DFT results

## SiC [P63mc], interstitial C at the C core of the Frank partial of vacancy type, 4H polytype, Burgers vector 1/4[0001], line along ⟨11-20⟩, fault plane (0001), lowest core structure found, one defect per 12.3 Å of line
HSE06 on r²SCAN geometries results
remark: not checked against measurements
transition level above the bulk valence band (0/-1, in the bulk): 2.53 eV
transition level above the bulk valence band (-1/-2, in the bulk): 2.74 eV

## indium monophosphide [F-43m, No. 216], Se_P at the P core of the 90° Shockley partial dislocation, Burgers vector 1/6⟨112⟩, line along ⟨110⟩, glide plane (111), core structure: glide set, with the double-period reconstruction, one defect per 16.7 Å of line
HSE06 on r²SCAN geometries results
remark: not checked against measurements; includes the potential of a charged line, which depends on the cell
transition level above the bulk valence band (+1/-1, at the core): 0.82 eV
transition level above the bulk valence band (-1/-3, at the core): 1.32 eV

## gallium monoarsenide [F-43m, No. 216], Ni interstitial at the Ga-core 90° Shockley partial dislocation, Burgers vector 1/6⟨112⟩, line along ⟨110⟩, glide plane (111), core structure: glide set, with the double-period reconstruction, one defect per 16.0 Å of line
r²SCAN results
remark: not checked against measurements; includes the potential of a charged line, which depends on the cell
transition level above the bulk valence band (+2/+1, at the core): 0.50 eV
transition level above the bulk valence band (+1/0, at the core): 0.76 eV

## gallium mononitride [P63mc, No. 186], Be_i at a perfect screw dislocation on the basal plane, Burgers vector 1/3⟨11-20⟩, line along ⟨11-20⟩, core structure: shuffle set, in the middle of a six-membered ring, one defect per 12.7 Å of line
r²SCAN results
remark: not checked against measurements
transition level above the bulk valence band (+2/+1, at the core): 1.33 eV
transition level above the bulk valence band (+1/0, at the core): 1.55 eV

## carbon [Fd-3m, No. 227], substitutional O on the C site at the 30° Shockley partial dislocation, Burgers vector 1/6⟨112⟩, line along ⟨110⟩, glide plane (111), core structure: glide set, with its core atoms paired along the line, one defect per 10.1 Å of line
r²SCAN results
remark: not checked against measurements
transition level above the bulk valence band (+1/0, at the core): 1.24 eV
transition level above the bulk valence band (0/-1, at the core): 2.93 eV
transition level above the bulk valence band (+1/0, in the bulk): 1.48 eV
transition level above the bulk valence band (0/-1, in the bulk): 3.55 eV

## gallium(III) antimonide [F-43m, No. 216], Si substituting for Ga at the Sb core of a 30° Shockley partial, Burgers vector 1/6⟨112⟩, line along ⟨110⟩, glide plane (111), core structure: glide set, with its core atoms paired along the line, one defect per 17.3 Å of line
r²SCAN results
remark: not checked against measurements; includes the potential of a charged line, which depends on the cell
transition level above the bulk valence band (+1/-1, at the core): 0.27 eV

## aluminium arsenide [F-43m, No. 216], As_Al at the Al core of the 90° Shockley partial dislocation, Burgers vector 1/6⟨112⟩, line along ⟨110⟩, glide plane (111), core structure: glide set, with the double-period reconstruction, one defect per 16.1 Å of line
r²SCAN results
remark: not checked against measurements
transition level above the bulk valence band (+2/+1, in the bulk): 0.39 eV
transition level above the bulk valence band (+1/0, in the bulk): 0.87 eV

## GaP [F-43m], O on P's site at the Ga core of the 30° Shockley partial, Burgers vector 1/6⟨112⟩, line along ⟨110⟩, glide plane (111), core structure: glide set, with its core atoms paired along the line, one defect per 15.4 Å of line
r²SCAN results
remark: not checked against measurements; includes the potential of a charged line, which depends on the cell
transition level above the bulk valence band (+1/-1, at the core): 1.16 eV

## elemental silicon [Fd-3m, No. 227], Mn dopant at an Si lattice site, 1/2⟨110⟩{001} Lomer edge dislocation,, Burgers vector 1/2⟨110⟩, line along ⟨110⟩, glide plane (001), core structure: 5/7 ring, one defect per 15.4 Å of line
r²SCAN results
remark: not checked against measurements; the crystal between the cell's cores is strongly sheared
transition level above the bulk valence band (+1/0, in the bulk): 0.17 eV
transition level above the bulk valence band (0/-1, in the bulk): 0.51 eV

## AlSb [F-43m], Cu on Al's site at the Sb core of the 30° Shockley partial, Burgers vector 1/6⟨112⟩, line along ⟨110⟩, glide plane (111), core structure: glide set, with its core atoms paired along the line, one defect per 17.5 Å of line
HSE06 on r²SCAN geometries results
remark: not checked against measurements; includes the potential of a charged line, which depends on the cell
transition level above the bulk valence band (0/-1, at the core): 0.31 eV
transition level above the bulk valence band (-1/-2, at the core): 0.73 eV

## aluminium nitride [P63mc, No. 186], Ni_Al at an (a+c)-type threading mixed dislocation, 1/3⟨11-23⟩(1-100) slip system, dislocation line along [0001], lowest-energy core configuration found, 1 defect per 10.0 Å of dislocation length
r²SCAN results
remark: not checked against measurements
transition level above the bulk valence band (0/-1, at the core): 2.08 eV
transition level above the bulk valence band (-1/-2, at the core): 2.91 eV
transition level above the bulk valence band (+1/0, in the bulk): 0.08 eV
transition level above the bulk valence band (0/-1, in the bulk): 2.02 eV
transition level above the bulk valence band (-1/-2, in the bulk): 4.18 eV